DFT results

Within HSE, a Li-for-Mg substitution (Li(Mg)) in rock-salt MgO (q = +1, S = 1, approx. Cs point group) (remark: HSE06, which gave the structure, may spread the hole too far) is found to have an integrated spin density summed over all Li sites of -0.01 electrons, an integrated spin density summed over all Mg sites of -0.06 electrons and an integrated spin density summed over all O sites of 2.07 electrons.